| compound | space group | case | functional | remark | result |
|---|---|---|---|---|---|
| amorphous Al2O3 with 7.2 F per nm² | - | reaction F* + HfCl4 → Cl* + HfFCl3, 1.11 nm² cell, gas at 10 Pa | transition-state theory on HSE06-D3(BJ)//r2SCAN+rVV10 | not checked against measurements; one patch of a glass that a learned potential made; other bonds change too; the slab has a lower form; with estimated vibrations | kB T² d ln k_des/dT for the gaseous product at 250 °C 1.52 eV; log10 of the rate coefficient for desorption of the gaseous product in s⁻¹ at 250 °C 3.7 |
| P42/mnm phase of SnO₂ containing 1.7×10²¹ zirconium atoms per cm³ in place of 6.25% of its tin atoms | - | periodically doped with neutral impurities, r2SCAN cell parameters from before doping, excluding SOC | HSE06 on r2SCAN geometries | not checked against measurements | electron–dopant scattering potential (rms matrix element × cell volume) for states 0.82 Å⁻¹ apart and 1.90 eV from the band edge 50 eV Å³ |
| the reaction CH2CHCO* + O* → CHCHCO* + OH* on Rh(111) | - | - | rev-vdW-DF2 | not checked against measurements | energy of reaction with all species adsorbed separately 0.27 eV |
| Hf-doped wurtzite Al₀.₇₅Sc₀.₂₅N with Hf on 12.5% of cation sites and charge-compensating vacancies on 4.17% of cation sites | - | σ = 0, single SQS configuration, Al₂₈Sc₁₂Hf₆N₄₈ | PBEsol | - | piezoelectrically stiffened longitudinal sound velocity along the c axis 7.21 km s⁻¹ |
| gaseous InC8H18NO in the saturated vapor over solid In2(C6H12NO)2(Me)4 (C6H12NO has SMILES CC([O-])=NC(C)(C)C) | - | molecular crystal, space group P-1, hypothetical packing copied from the Al analogue | r2SCAN+rVV10//rev-vdW-DF2 | the same calculation in rev-vdW-DF2 missed its lab check on differences between like compounds; melting and decomposition are ignored | mole fraction at T(P_vap = 1 Torr) 0.50 |
| bare monoclinic ZrO2(-111) | - | C atom (in C6H18HfN3; bonded to 3 H and N; one of 6 alike) of the adsorbed product of the step Hf(NMe2)4 → Hf(NMe2)3* + NMe2*, coverage 0.75 per nm² | r2SCAN+rVV10 | the product may have lower forms | length of the shortest carbon–hydrogen bond 1.09 Å; longest C–H bond length 1.10 Å; d(C–N) 1.45 Å; height along the surface normal, measured from the adsorbate-free slab's topmost heavy atom 4.1 Å |
| CoO(Me-amd)/Co(0001) | - | Me-amd: N,N'-dimethylacetamidinate | r2SCAN+rVV10//rev-vdW-DF2 | the same calculation in rev-vdW-DF2 missed its lab check | formation energy w.r.t. Co(s) + CH₄(g) + NH₃(g) + H₂O(g) + H₂(g) 3.82 eV |
| EtOH adsorbed on Si(111), with one Cl on each top Si atom | - | coverage 0.87 per nm², intact | RPBE-D3//r2SCAN+rVV10 | not checked against measurements | E_slab+ads − E_slab − E_ads,free -0.23 eV |
| Na + Ni system (two neutral atoms in free space) | - | lowest electronic state found, unrestricted calculation | scalar-relativistic r2SCAN | - | net unpaired electron count at an internuclear distance of 0.45 Å 1; net unpaired electron count at an internuclear distance of 0.5 Å 1; net unpaired electron count at an internuclear distance of 0.6 Å 1; net unpaired electron count at an internuclear distance of 0.7 Å 1; net unpaired electron count at an internuclear distance of 0.8 Å 1; net unpaired electron count at an internuclear distance of 0.9 Å 1 |
| a regular O atom near the interface of amorphous HfO2 on amorphous In3GaZn2O8 | - | 1.2 Å into the amorphous HfO2 from interface 2, total charge +1, reaction: O-H → H on another O, sought towards the channel's middle | r2SCAN + harmonic transition-state theory | one path at one site in one model; only H's modes are counted; no tunnelling; not checked against measurements | ratio of forward rate constants for H and D, kf(H)/kf(D), at 125 °C 3.7; ratio of forward rate constants for H and D, kf(H)/kf(D), at 400 °C 2.3 |
| gas-phase reaction HfCl3(NHMe) → HfCl3 + NHMe | - | - | PBE0-D3(BJ) | - | Hf-N bond distance to the departing ligand in the reactant complex 1.973 Å; overall Wiberg-Mayer bond order between the leaving ligand and the rest of the complex 1.15; relaxed force constant of the breaking bond 379 N/m; q_Bader(LG), reactant (LG = leaving group) -0.50 e; electronic bond dissociation energy without fragment relaxation 445 kJ mol⁻¹ |
| Ni(CO)₃* dissociation into Ni(CO)₂* and CO* on the Al/Ni-terminated NiAl(110) surface | - | - | optB88-vdW//rev-vdW-DF2 | this method puts whole depositions too far uphill | energy of reaction with all species adsorbed separately -0.04 eV |
| bare C54 TiSi₂(001) surface | - | MoO2Cl2 adsorbed on a full inhibitor layer of 3-hexyne (bound by hexyne → C6H9* + H*; 2.6 per nm²), 1.57 nm² periodic slab model | rev-vdW-DF2//r2SCAN+rVV10 | not checked against measurements; the slab has a lower form | molecular adsorption energy, E(surface + molecule) − E(surface) − E(molecule) -2.79 eV |
| Pca2₁ ZrO₂ with Y on 6.25% and Nb on 6.25% of the cation sites | - | σ = 0, single SQS configuration, Zr₂₈Y₂Nb₂O₆₄ | HSE06 | not checked against measurements | isotropic aggregate bulk modulus, (KV + KR)/2 197 GPa; Hill average of the shear modulus, μH 104 GPa |
| polar orthorhombic (Pca21) Hf0.5Zr0.5O2 with Zn on 6.25% of the cation sites and compensating vacancies on 3.12% of the O sites | - | stress-free, one quasi-random Hf15Zr15Zn2O62 cell, uniform polarization reversal through the tetragonal structure | r2SCAN+rVV10 | - | mean anion–cation relative displacement 0.497 Å; path-averaged effective charge of an anion -1.97 e |
| amorphous SiO₂ surface with an OH density of 4.1 nm⁻² | - | (cyclopentadienyl)tris(dimethylamido)hafnium adsorbed on a full inhibitor layer of bis(dimethylamino)dimethylsilane (bound by SiMe2(NMe2)2 + H* → SiC4H12N* + C2H7N; 2.1 per nm²), 1.45 nm² periodic slab model | HSE06-D3(BJ)//r2SCAN+rVV10 | not checked against measurements; one patch of a glass that a learned potential made; the slab has a lower form | molecular adsorption energy, E(surface + molecule) − E(surface) − E(molecule) -0.86 eV |
| In₃Te₄ | R3̄m | r2SCAN-relaxed structure | LAK | without dispersion, so weakly bound layers or chains may lie too far apart | Sharvin conductance per unit area through the (0001) plane 0.0647 ×10¹⁵ S/m²; Sharvin conductance per unit area through the (101̄0) plane 0.213 ×10¹⁵ S/m²; Sharvin conductance per unit area through the (112̄0) plane 0.211 ×10¹⁵ S/m²; Sharvin conductance per unit area through the (101̄1) plane 0.212 ×10¹⁵ S/m² |
| cleavage of the PO–F bond in gas-phase POF | - | - | PBE0-D3(BJ)//ωB97X-D3(BJ) | not checked against measurements | bond dissociation energy (BDE) at 0 K 5.48 eV |
| aqueous conversion of [FeF2(H2O)4] (octahedral, quintet) to [FeF2(H2O)2] (tetrahedral, quintet) | - | water gained or lost referenced to the liquid | LC-ωPBE-D3(BJ)/SMD//B3LYP-D4 with no outer waters | not checked against measurements | standard Gibbs energy change at 25 °C -0.7 kJ mol⁻¹ |
| tantalum substituting for tungsten next to one hydrogen adatom in free-standing monolayer 2H-WS₂ | - | - | rev-vdW-DF2 | the same atoms are lower as another defect; a lower bound, as the guest's own compounds aren't counted; not checked against measurements | defect formation energy (DFE) for charge state 0 (W-rich, Ta source: bcc Ta, H source: H₂ gas) -0.05 eV; defect formation energy (DFE) for charge state 0 (S-rich, Ta source: bcc Ta, H source: H₂ gas) -2.54 eV |
| amorphous InGaZnO4 | - | O atom (neighbours Ga at 1.80 Å (which has 4 O), Ga at 1.92 Å (5 O), In at 2.05 Å (6 O); 3.41 Å from the defect) at an O vacancy (charge +2; the missing O was bonded to 2 Ga and 1 Zn; nearest metals Ga at 2.3 Å, Zn at 2.6 Å, Ga at 3.0 Å, Ga at 3.4 Å and Zn at 3.4 Å) | r2SCAN with a full core hole | such values missed their lab check; a learned potential made the glass | O K-edge absorption onset shift relative to the same atom without the defect -0.17 eV; O K-edge absorption centroid shift relative to the same atom without the defect 0.04 eV |
| reaction Ru(tmm)(CO)3* + O* → Ru(CO)3* + CH2C(CH2)CH2O* on Ru(0001) precovered with 10.1 O per nm² | - | 1.59 nm² cell, tmm: trimethylenemethane | r2SCAN+rVV10//rev-vdW-DF2 | the same calculation in rev-vdW-DF2 missed its lab check on clean surfaces' barriers; the barrier may be far too high, as the path may not begin at the reactant's lowest pose; the barrier may be too low, as DFT didn't follow the whole path; DFT didn't follow the whole path | E_act vs. separately adsorbed reactants 2.39 eV |
| W (110), bare | - | reaction [C2H3O2]* + Ru(tmm)(CO)3 → [C2H3O2]Ru(tmm)(CO)2* + CO (Ru(tmm)(CO)3 = tricarbonyl(trimethylenemethane)ruthenium) at a full inhibitor layer of acetic acid (bound by AcOH → C2H3O2* + ½ H2; 7.4 per nm²), less one molecule per cell,, 1.48 nm² periodic slab model | rev-vdW-DF2//r2SCAN+rVV10 | not checked against measurements; a lower path may exist; an unconfirmed saddle | transition-state energy relative to the separated reactants 2.20 eV; surface reaction barrier starting from the adsorbed state 2.45 eV |
| Lu-substituted anatase TiO₂ with 2 Lu on the Ti sublattice and 1 vacancy on the O sublattice per 8 f.u. | - | energetically preferred among sampled configurations, mechanically free, P1 structure | r2SCAN+rVV10 | not checked against measurements; the anatase cell is probably only metastable; the anatase cell is partly reconstructed | average Ti–ligand bond length 1.899 Å; minimum Ti bond distance d_min 1.726 Å; ECN of Ti 4.9; largest Ti displacement magnitude u_max from ideal positions 0.71 Å; average Lu–ligand bond length 2.199 Å; minimum Lu bond distance d_min 2.080 Å |